Computed values

Compound & System & Method & Remark & log₁₀ of the rate coefficient in cm³ molecule⁻¹ s⁻¹ at 100 °C in the high-pressure limit & log₁₀ of the rate coefficient in cm³ molecule⁻¹ s⁻¹ at 200 °C in the high-pressure limit & log₁₀ of the rate coefficient in cm³ molecule⁻¹ s⁻¹ at 300 °C in the high-pressure limit & log₁₀ of the rate coefficient in cm³ molecule⁻¹ s⁻¹ at 400 °C in the high-pressure limit \\
\hline
gas-phase protolytic ligand exchange between HfI₄ and CH₃C(O)OH forming Hf(CH₃C(O)O)I3 and HI & - & transition-state theory with Eckart tunneling on r2SCAN-D4//ωB97X-D3(BJ) & the same calculation in ωB97M-V missed its lab check on rates & -13.9 & -14.0 & -14.0 & -14.0 \\
gas-phase reaction HfI4 + SiCl(OSiH3)3 → HfClI3 + SiI(OSiH3)3 & second reactant: a molecular model of a chloride; surface modeled: silica & transition-state theory with Eckart tunneling on PBE0-D3(BJ)//ωB97X-D3(BJ) & not checked against measurements; another of the model's groups binds in the highest saddle, which may lie too low & -25.6 & -23.7 & -22.5 & -21.5 \\
the gas-phase protolysis ZrF4 + HN(CH3)2 → Zr(N(CH3)2)F3 + HF & - & transition-state theory with Eckart tunneling on r2SCAN-D4//ωB97X-D3(BJ) & the same calculation in ωB97M-V missed its lab check on rates & -24.2 & -21.6 & -20.0 & -18.9 \\
the gas-phase protolysis Pt(CH3)3Cp + HI → Pt(CH3)3I + CpH & - & transition-state theory with Eckart tunneling on r2SCAN-D4//ωB97X-D3(BJ) & the same calculation in ωB97M-V missed its lab check on rates & -21.0 & -19.5 & -18.6 & -17.9 \\
protonolysis reaction B(CH₃)₃(g) + HBr(g) → BBr(CH₃)₂(g) + CH₄(g) & - & transition-state theory with Eckart tunneling on ωB97M-V//ωB97X-D3(BJ) & this method missed its lab check on rates & -24.0 & -21.7 & -20.2 & -19.1 \\